At the r²SCAN level, a neutral Cu vacancy (V_Cu) in copper palladium sulfide CuPdS2 in P4_2/mmc, tetragonal shows a M_tot(with vacancy) − M_tot(pristine) of 0.00 μB.
According to r²SCAN, a neutral N vacancy (V_N) in scandium indium nitride Sc3InN2 in P6_3/mmc, hexagonal has a M_tot(with vacancy) − M_tot(pristine) of 0.00 μB.